Computed values

GGA-PBEsol predicts that AgO₂Y [#194] has a GH of 30.87 GPa, a Hill-averaged Young's modulus of 85.13 GPa, a single-crystal elastic constant C11 of 177.7 GPa, a single-crystal elastic constant C12 of 63.31 GPa and a single-crystal elastic constant C13 of 83.19 GPa.
GGA-PBEsol gives half-Heusler PdSbSc a GH of 51.20 GPa, a Hill-averaged Young's modulus of 133.2 GPa, a single-crystal elastic constant C11 of 164.9 GPa, a single-crystal elastic constant C12 of 84.91 GPa, a single-crystal elastic constant C44 of 60.39 GPa and a Γ-point frequency of the computational cell's topmost phonon branch of 235.6 cm^-1.